Within optB88-vdW//rev-vdW-DF2, dissociation of adsorbed SiH2SiH2 into 2 adsorbed SiH2 on the Si-terminated NiSi2(111) surface (remark: not checked against measurements) is found to have a Δ_rE for separately adsorbed species of 0.50 eV.

The etch step (*O)2SiF(OH) + HF(g) + NH3(g) → (*O)2SiF2 + H2O(g) + NH3(g) (HF replacing OH, with NH3 as the proton's relay) on hydroxylated (0001) surface of α-quartz SiO2 with 9.7 geminal Si-OH groups per nm² (1.44 nm² supercell) was studied in HSE06-D3(BJ)//r2SCAN+rVV10 with a CCSD(T) cluster correction (remark: not checked against measurements), where its E(separated products) − E(separated reactants) equals 0.09 eV, its adsorbed product complex energy with respect to the isolated reactants equals -0.62 eV and its ΔE for desorbing both volatile reaction products equals 0.71 eV.